Computed values

orthorhombic HfTa2Nb2C5 [Imm2, orthorhombic] | PET-OMAD-S (machine-learned potential) | B_0: 279 GPa
hexagonal CaIn2SbP [P6_3mc, hexagonal] | SevenNet-0 (machine-learned potential) | B_0: 39 GPa